Calculated properties

Q: What does ωB97X-D3(BJ) give for gaseous ScCp2H⁻ (doublet, anion of: bis(cyclopentadienyl)hydridoscandium)?
A: The unpaired spin population on the terminal H of the central Sc from Hirshfeld analysis is 0.00.